{"formula": "isolated Ta adatom on Cu(100) under 1.5% biaxial tensile strain", "xc": "r2SCAN+rVV10", "remark": "functionals disagree on its spin", "distance to the nearest Cu atom (at the easiest hop's saddle) [Å]": 2.32, "height above the clean surface's outermost atom (at the easiest hop's saddle) [Å]": 1.53, "Bader charge (at the easiest hop's saddle) [e]": 0.69, "magnitude of its Hirshfeld spin moment (at the easiest hop's saddle) [μB]": 1.63}